Simulation summary

a shorted capacitor of wurtzite ZnO (0001) between MoSi2(110) electrodes, 8 cation planes thick, tetragonal MoSi2 strained to fit the film, abrupt single-domain model, planes counted from the interface that the polarization points away from by r2SCAN+rVV10 (remark: not checked against measurements; the electrode is strained by up to 5.6%) -> out-of-plane polar cation-anion offset in cation plane 7 0.64 Å, out-of-plane polar cation-anion offset in cation plane 8 0.71 Å
hydroxylated wurtzite ZnO(0001), with 5.6 bridging OH per nm², C atom (in C2H5Zn; bonded to 2 H, C and Zn) of reacted ZnEt2 (split into C2H5Zn (on O) and C2H5 (on Zn)), coverage 0.92 per nm² by r2SCAN+rVV10 (remark: the slab has an unscreened polarization field; other products may be lower) -> bond length C-H 1.09 Å, bond length C-C 1.53 Å, bond length C-Zn 1.95 Å, height above the adsorbate-free surface's top heavy atom 3.6 Å
Zr-O cleavage reaction in the wet etch of Zr silicate by aqueous HF2⁻ (model cluster Zr(OSiH3)2(OH)-OSiH3), 3 additional explicit water molecules, 1 M etchant, pathway in which the metal first binds the incoming group by ωB97M-V/SMD//B3LYP-D4 (remark: this method missed its lab check; the change with temperature is unreliable; another path, with a much lower barrier, may be taken instead; the metal has fewer neighbors than in many solids, so may react far more easily than its film; the metal may hold too few waters; ωB97M-V's barriers on metals are below measured ones; forms with a further bridge, which can be much lower, were left out) -> Gibbs energy barrier at 80 °C (largest rise from the reactants or any minimum reached first) 59.2 kJ/mol, log10 of the Eyring rate per bond in s⁻¹ (80 °C, 1 mol/L of etchant) 4.1
loss of H⁺ and H2O from [Sn(C2H7O7P2)(H2O)4]⁺ to give [Sn(C2H6O7P2)(H2O)3] in water, ligand, in any protonation state: 1-hydroxyethane-1,1-diphosphonate by LC-ωPBE-D3(BJ)/SMD//B3LYP-D4 with no outer waters and a literature proton hydration energy (remark: the same calculation in ωB97M-V/SMD missed its lab check; the method's mean absolute error on like measurements is 4.1 log units) -> pKa at 25 °C -4.3
CH3C(CH)NC* fragmentation step giving CH3CCH* + CN* on a NiSi(111) slab with an Ni/Si mixed termination by r2SCAN+rVV10//rev-vdW-DF2 (remark: not checked against measurements; the surface itself rearranges) -> reaction energy (each species adsorbed separately) -0.66 eV
gas-phase reaction SiH2Cl2 + CH3C(O)OH → SiH2ClOC(CH3)(O) + HCl by r2SCAN-D4//ωB97X-D3(BJ) (remark: the same calculation in ωB97M-V missed its lab check on activation energies) -> activation enthalpy at 298 K (from separated reactants, singlet path) 39.3 kJ/mol
4H-silicon carbide, F–P defect pair (F_C–P_C), 4H polytype, charge +1, spin 1/2, on the quasi-cubic site of C and the quasi-cubic site of C, about C1 symmetry, nucleus: Si with 4 C at 1.87 to 1.90 Å, 2.98 Å from the atom with the most spin by r2SCAN on HSE06 geometries (remark: the isotropic part lacks core polarization) -> isotropic ²⁹Si hyperfine coupling a -23.1 MHz, axial ²⁹Si hyperfine coupling b (A∥ = a + 2b) -1.16 MHz
fluorinated bixbyite-type Y2O3(111) with 3.1 F atoms/nm² in bridge sites, Cl atom (in ClMoO2; bonded to Mo) of reacted MoO2Cl2 (split into ClMoO2 (on O and Y) and Cl (on Y)), at a coverage of 0.52/nm² by HSE06 ΔSCF on r2SCAN+rVV10 geometries (remark: its lab check passed, but had no case like this; other products may be lower) -> core-level Cl 2p3/2 binding energy (from the vacuum level of the adsorbate-free surface, calibrated to one measured line) 204.96 eV